Computed values

We ran r2SCAN + spin-orbit coupling on hole-type charge carriers in BaAl2Si2 (I4/mmm, #139) (remark: The undoped crystal's own electrons and holes change the coefficient by 10 μV/K or more up to 10²¹ per cm³ at 300 K, up to 10²¹ at 600 K and up to 10²¹ at 900 K, and the second set's often at heavier doping and lower temperature too. Those values hang on the overlap, and on giving electrons and holes the same relaxation time. r2SCAN can close a real gap. HSE06 gives these bands no gap) and found that its thermopower S with 1e+18 carriers/cm³ at 300 K is 2 μV K⁻¹, its thermopower S with 1e+19 carriers/cm³ at 300 K is 2 μV K⁻¹, its thermopower S with 1e+20 carriers/cm³ at 300 K is 2 μV K⁻¹ and its thermopower S with 1e+21 carriers/cm³ at 300 K is 0 μV K⁻¹.
When hole-type charge carriers in luzonite-type In0.25Ga0.75N is calculated with r2SCAN + spin-orbit coupling, the thermopower S with 1e+18 carriers/cm³ at 600 K is 747 μV K⁻¹, the thermopower S with 1e+19 carriers/cm³ at 600 K is 549 μV K⁻¹, the thermopower S with 1e+20 carriers/cm³ at 600 K is 352 μV K⁻¹ and the thermopower S with 1e+21 carriers/cm³ at 600 K is 163 μV K⁻¹.